Calculated properties

With r2SCAN, we obtain for As in place of Ge at the interface of NiGe(010) on Ge(001) (1.55×10¹⁴ per cm²) (remark: an idealized interface; this method failed its lab check) an energy relative to the main interface site (in place of Ge, in the interior of Ge) of 0.79 eV, an energy relative to the main interface site (in place of Ge, in the seventh atomic layer of Ge) of 0.63 eV, an energy relative to the main interface site (in place of Ge, in the third atomic layer of Ge) of 0.26 eV, an energy relative to the main interface site (in place of Ge, in the first atomic layer of Ge) of 0.11 eV, an energy relative to the main interface site (in place of Ge, in the first atomic layer of NiGe) of 0.00 eV and an energy relative to the main interface site (in place of Ge, in the second atomic layer of NiGe) of 0.04 eV.
Calculations on interstitial Cl at the NiSi₂(110)/Si(110) interface (1.59 x 10^14 cm^-2) with HSE06 (remark: another sort of site lies lower; an idealized interface; the same calculation in r2SCAN failed its lab check) yield an energy relative to the main interface site (as an interstitial, in the interior of Si) of 0.89 eV, an energy relative to the main interface site (in place of Si, in the first atomic layer of Si) of -0.97 eV, an energy relative to the main interface site (as an interstitial, in the interface) of 0.00 eV and an energy relative to the main interface site (as an interstitial, in the interior of NiSi2) of 3.32 eV.
Calculations on GaP on Si(001) with In incorporated on Si sites at the interface (1.69 x 10^14 cm^-2) with r2SCAN yield an energy relative to the main interface site (in place of Si, in the interior of Si) of 0.82 eV, an energy relative to the main interface site (in place of Si, in the seventh atomic layer of Si) of 0.82 eV, an energy relative to the main interface site (in place of Si, in the third atomic layer of Si) of 0.82 eV, an energy relative to the main interface site (in place of Si, in the second atomic layer of Si) of 0.75 eV and an energy relative to the main interface site (in place of Si, in the first atomic layer of Si) of 0.00 eV.
With HSE06, we obtain for GaAs on Ge(001) with Zn incorporated on Ge sites at the interface (1.55 x 10^14 cm^-2) an energy relative to the main interface site (in place of Ge, in the interior of Ge) of 0.71 eV and an energy relative to the main interface site (in place of Ge, in the first atomic layer of Ge) of 0.00 eV.
With r2SCAN, we obtain for Pb in place of Ge or Si at the interface of Si0.5Ge0.5 on Si(111) (1.95×10¹⁴ per cm²) (remark: the alloy is an ordered stand-in) an energy relative to the main interface site (in place of Si, in the interior of Si) of 0.05 eV, an energy relative to the main interface site (in place of Si, in the sixth atomic layer of Si) of 0.05 eV, an energy relative to the main interface site (in place of Si, in the third atomic layer of Si) of 0.04 eV, an energy relative to the main interface site (in place of Si, in the first atomic layer of Si) of 0.00 eV, an energy relative to the main interface site (in place of Si, in the interior of Si0.5Ge0.5) of 0.08 eV and an energy relative to the main interface site (in place of Ge, in the interior of Si0.5Ge0.5) of 0.07 eV.
Calculations on interstitial H at the TiN(001)/Si(001) interface (1.35 x 10^14 cm^-2) with r2SCAN (remark: the contact is strongly strained; an idealized interface; this method failed its lab check) yield an energy relative to the main interface site (as an interstitial, in the interior of Si) of 1.87 eV, an energy relative to the main interface site (as an interstitial, in the interface) of 0.00 eV and an energy relative to the main interface site (as an interstitial, in the interior of TiN) of 2.47 eV.
With r2SCAN, we obtain for As in place of Ge at the interface of GeO2 on Ge(001) (1.55×10¹⁴ per cm²) (remark: a nearly equal site gives another shift; energies inside the oxide are probably several eV too high; an idealized interface; this method failed its lab check) an energy relative to the main interface site (in place of Ge, in the interior of Ge) of 0.07 eV, an energy relative to the main interface site (in place of Ge, in the sixth atomic layer of Ge) of 0.10 eV, an energy relative to the main interface site (in place of Ge, in the third atomic layer of Ge) of 0.13 eV, an energy relative to the main interface site (in place of Ge, in the second atomic layer of Ge) of 0.00 eV, an energy relative to the main interface site (in place of Ge, in the first atomic layer of Ge) of 1.05 eV and an energy relative to the main interface site (in place of Ge, in the interior of GeO2) of 2.22 eV.
With HSE06, we obtain for Ge_Si at the TiSi(010)/Si(110) interface (1.59 x 10^14 cm^-2) (remark: the contact is strongly strained; an idealized interface; the same calculation in r2SCAN failed its lab check) an energy relative to the main interface site (in place of Si, in the interior of Si) of 0.10 eV, an energy relative to the main interface site (in place of Si, in the third atomic layer of Si) of 0.08 eV, an energy relative to the main interface site (in place of Si, in the second atomic layer of Si) of 0.08 eV, an energy relative to the main interface site (in place of Si, in the first atomic layer of Si) of 0.00 eV and an energy relative to the main interface site (in place of Si, in the interior of TiSi) of 0.51 eV.
With r2SCAN, we obtain for Sb in place of As at the interface of Pt(001) on GaAs(001) (1.56×10¹⁴ per cm²) (remark: an idealized interface; this method failed its lab check on Si and Ge) an energy relative to the main interface site (in place of As, in the interior of GaAs) of 0.33 eV, an energy relative to the main interface site (in place of As, in the eighth atomic layer of GaAs) of 0.33 eV, an energy relative to the main interface site (in place of As, in the fourth atomic layer of GaAs) of 0.29 eV and an energy relative to the main interface site (in place of As, in the second atomic layer of GaAs) of 0.00 eV.
Calculations on interstitial Cl at the NiSi(001)/Si(001) interface (1.12 x 10^14 cm^-2) with HSE06 (remark: another sort of site lies lower; the contact is strongly strained; an idealized interface; the same calculation in r2SCAN failed its lab check) yield an energy relative to the main interface site (as an interstitial, in the interior of Si) of 2.90 eV, an energy relative to the main interface site (as an interstitial, in the interface) of 0.00 eV and an energy relative to the main interface site (as an interstitial, in the interior of NiSi) of 5.09 eV.
With HSE06, we obtain for Sn_Si at the NiSi(100)/Si(111) interface (1.3 x 10^14 cm^-2) (remark: the contact is strongly strained; an idealized interface; the same calculation in r2SCAN failed its lab check) an energy relative to the main interface site (in place of Si, in the interior of Si) of 0.21 eV, an energy relative to the main interface site (in place of Si, in the third atomic layer of Si) of 0.06 eV, an energy relative to the main interface site (in place of Si, in the second atomic layer of Si) of 0.00 eV and an energy relative to the main interface site (in place of Si, in the interior of NiSi) of 0.58 eV.
With HSE06, we obtain for interstitial Fe at the SiO₂/Si(001) interface, model with a dimer (1.69 x 10^14 cm^-2) (remark: this method puts another site lower; energies inside the insulator are largely the cost of charging the slab; an idealized interface; this method failed its lab check) an energy relative to the main interface site (as an interstitial, in the interior of Si) of -0.23 eV and an energy relative to the main interface site (as an interstitial, in the interface) of -0.14 eV.